crystal  system  theory  remark  result
Al(CH3)Br adsorbed on Mo(110)  -  rev-vdW-DF2  this method missed its lab check; a bond is so stretched that an adsorbate may be little more than its pieces; some starts fell apart, so it may be short-lived  formation energy (against Al(s), HBr(g), CH4(g) and H2(g)) -2.70 eV
substitutional nitrogen impurity (N_O) in amorphous In-Ga-Zn-O of composition In:Ga:Zn = 5:1:3  O site with d(O–Zn) = 2.06 Å and d(O–In) = 2.09, 2.12, 2.46 Å in the defect-free cell, ε_F at CBM, μ = ½E(N2) and ½E(O2)  HISS  a learned potential made the glass; not checked against measurements, and a related check on crystals missed; one site in one model  formation energy (charge +1) 5.84 eV; formation energy (charge -1) 4.08 eV
substitutional N on the O site in amorphous Ga-Zn-O (Ga:Zn = 1:1)  O site with d(O–Ga) = 1.83 Å and d(O–Zn) = 1.97, 2.07, 2.31 Å in the defect-free cell, ε_F at CBM, μ = ½E(N2) and ½E(O2)  DD-PBE0  a learned potential made the glass; not checked against measurements, and a related check on crystals missed; a single hole may be bound too weakly; one site in one model  formation energy (charge 0) 4.78 eV
CH2C adsorbed on the Rh (111) facet  -  r2SCAN+rVV10//rev-vdW-DF2  the same calculation in rev-vdW-DF2 missed its lab check; the slab's lower magnetic state isn't used  formation energy (against CH4(g) and H2(g)) 1.69 eV